## Ag2CrO2 (P-3m1), (10-10) slab, 5.0-Å-thick slab
r²SCAN results
density of states within about 0.2 eV of the Fermi level: 0.295 states/eV per atom
spin polarisation near the Fermi level: 70.52 %
largest spin moment on one atom: 2.344 μB

## Ti2Sn (Cmcm), (001) slab, 8.9-Å-thick slab
GGA-PBEsol results
density of states within about 0.2 eV of the Fermi level: 1.518 states/eV per atom